Calculated properties

formula  symmetry  system  functional  remark  oxygen-17 hyperfine interaction tensor eigenvalue closest to zero [MHz]  principal component of A(¹⁷O) with the second-largest magnitude [MHz]  oxygen-17 hyperfine interaction tensor eigenvalue farthest from zero [MHz]  core correction A_1c to the ¹⁷O Fermi-contact hyperfine coupling [MHz]
monoclinic hafnium oxide  -  Os_Hf, charge -3, spin 1/2, about C1 symmetry, nucleus: O with 1 Os at 1.97 Å and 2 Hf at 1.98 to 2.10 Å, 1.97 Å from the atom with the most spin  hybrid DFT (HSE06)  this charge is never the stable one  6.22  8.32  -23.6  7.30
4H-silicon carbide  P63mc  nearest-neighbor Si_C–O_i pair, 4H polytype, charge +1, spin 1/2, on the quasi-cubic site of C, about C1 symmetry, nucleus: O with 3 Si at 1.63 to 1.96 Å, part of the defect, 1.63 Å from the atom with the most spin  hybrid DFT (HSE06)  this charge is never the stable one  -62.1  -62.7  -98.8  8.86
zirconium silicate  I41/amd  nearest-neighbor N_O–Y_Zr pair, charge 0, spin 1, about Cs symmetry, nucleus: O with 1 Si at 1.58 Å, 1 Zr at 2.16 Å and 1 Y at 2.38 Å, 2.61 Å from the atom with the most spin  hybrid DFT (HSE06)  -  1.25  -1.50  -8.76  3.21
hafnon (hafnium silicate)  -  vanadium on the Hf site, charge -1, spin 1, about Cs symmetry, nucleus: O with 1 Si at 1.59 Å and 1 Hf at 2.00 Å, 2.7 Å from the atom with the most spin  hybrid DFT (HSE06)  -  -4.95  -5.03  -10.4  1.03
beta-gallium oxide  C2/m  Pt_Ga, charge 0, spin 1/2, on the Ga site with 6 O at a mean 2.00 Å, about C1 symmetry, nucleus: O with 2 Ga at 1.84 to 1.95 Å and 1 Pt at 2.02 Å, 2.02 Å from the atom with the most spin  hybrid DFT (HSE06)  -  -9.15  -9.48  -18.4  1.69
corundum (alumina)  -  nearest-neighbor Y_Al–Zn_Al pair, charge +1, spin 1, about C1 symmetry, nucleus: O with 2 Al at 1.89 to 1.91 Å, 1 Zn at 2.05 Å and 1 Y at 2.12 Å, 2.61 Å from the atom with the most spin  hybrid DFT (HSE06)  -  -11.0  -15.0  -68.0  16.8
zincite (zinc oxide)  -  Cr_Zn, charge +1, spin 3/2, about Cs symmetry, nucleus: O with 1 Cr at 1.91 Å and 3 Zn at 1.99 to 2.04 Å, 1.91 Å from the atom with the most spin, mean of 2 alike  hybrid DFT (HSE06)  -  -4.10  -8.61  -13.9  1.35
B1 magnesium oxide  -  nearest-neighbor Na_Mg–Ti_Mg pair, charge 0, spin 1/2, about Cs symmetry, nucleus: O with 1 Ti at 2.10 Å and 5 Mg at 2.12 to 2.13 Å, 2.1 Å from the atom with the most spin, mean of 2 alike  hybrid DFT (HSE06)  -  4.58  5.04  -6.85  1.83